[RPBE//r2SCAN+rVV10] alpha-cristobalite SiO2 (101) surface, single silanol coverage 4.9 /nm², reaction O-SiMe2(NMe2)* → O-SiHMe2* + MeN=CH2 (β-hydride elimination; following O-H* + SiMe2(NMe2)2 → O-SiMe2(NMe2)* + HNMe2; the grafted Si is bonded to one O of the surface), in-plane supercell area 1.63 nm² (remark: not checked against measurements): overall reaction energy, products separated = 1.48 eV, energy of reaction to the adsorbed products (desorption not included) = 1.60 eV, desorption energy of the volatile product = -0.13 eV
[HSE06 ΔSCF on r2SCAN+rVV10 geometries] bare amorphous InGaZnO4, C atom (bonded to 3 H and Si; one of 3 alike) of intact adsorbed SiMe3(NMe2), coverage 0.86 per nm² (remark: its lab check passed, but had no case like this; one small patch, and a learned potential made the glass): C 1s core-electron binding energy (CEBE) from the adsorbate-free substrate's vacuum level on a scale anchored to one measured line = 290.09 eV